First-principles data

Calculations on W$_\text{Ge}$ in α-Ge (at the measured lattice, charge -1, spin 1/2, about D2d symmetry, nucleus: Ge with 4 Ge at 2.45 Å, 4.01 Å from the atom with the most spin, mean of 4 alike) with PBEsol on HSE06 geometries (remark: the isotropic part lacks core polarization) yield an isotropic ⁷³Ge hyperfine constant of -20.9 MHz and a ⁷³Ge anisotropic hf coupling A$_{aniso}$ (A∥ = A$_{iso}$ + 2A_aniso) of -0.99 MHz. With HSE06, we obtain for Sc$_\text{Ge}$ in rutile GeO$_{2}$ (charge 0, spin 1/2, about Cs symmetry, nucleus: Ge with 6 O at 1.88 to 1.91 Å, 4.32 Å from the atom with the most spin, mean of 2 alike) (remark: the isotropic part lacks core polarization) an isotropic ⁷³Ge hyperfine constant of 1.39 MHz and a ⁷³Ge anisotropic hf coupling A$_{aniso}$ (A∥ = A$_{iso}$ + 2A_aniso) of -0.08 MHz. Calculations on the Ge$_\text{Al}$-Y$_\text{Al}$ associate in alpha-Al$_{2}$O$_{3}$ (space group No. 167) (charge 0, spin 1/2, about C3 symmetry, nucleus: Ge with 6 O at 1.98 to 2.12 Å, part of the defect and with the most spin) with DD-PBE0 on HSE06 geometries (remark: this charge is never the stable one; the isotropic part lacks core polarization) yield an isotropic ⁷³Ge hyperfine constant of -1697 MHz and a ⁷³Ge anisotropic hf coupling A$_{aniso}$ (A∥ = A$_{iso}$ + 2A_aniso) of -0.46 MHz. Calculations on Au$_\text{Si}$ in zinc-blende Si$_{0.5}$Ge$_{0.5}$ (an ordered alloy, charge 0, spin 1/2, about Cs symmetry, nucleus: Ge with 3 Si at 2.38 to 2.41 Å and 1 Au at 2.51 Å, with the most spin, mean of 2 alike) with HSE06 (remark: not the lowest state that a search found; the ground state is unsure; sensitive to the k-mesh; rough, as it's sensitive to the k-mesh; the isotropic part lacks core polarization) yield an isotropic ⁷³Ge hyperfine constant of -39.6 MHz and a ⁷³Ge anisotropic hf coupling A$_{aniso}$ (A∥ = A$_{iso}$ + 2A_aniso) of -10.7 MHz. Calculations on the Ge$_\text{La}$-Y$_\text{La}$ associate in hexagonal La$_{2}$O$_{3}$ (space group No. 164) (charge 0, spin 1/2, about Cs symmetry, nucleus: Ge with 4 O at 1.88 to 1.93 Å, part of the defect and with the most spin) with PBEsol on HSE06 geometries (remark: this charge is never the stable one; the isotropic part lacks core polarization) yield an isotropic ⁷³Ge hyperfine constant of -658 MHz and a ⁷³Ge anisotropic hf coupling A$_{aniso}$ (A∥ = A$_{iso}$ + 2A_aniso) of -9.94 MHz. With DD-PBE0 on HSE06 geometries, we obtain for the Ge$_\text{Al}$-Va$_\text{N}$ associate in w-AlN (charge -3, spin 1/2, about Cs symmetry, nucleus: Ge with 3 Al at 2.34 to 2.37 Å, part of the defect and with the most spin) (remark: the isotropic part lacks core polarization) an isotropic ⁷³Ge hyperfine constant of -368 MHz and a ⁷³Ge anisotropic hf coupling A$_{aniso}$ (A∥ = A$_{iso}$ + 2A_aniso) of -15.5 MHz.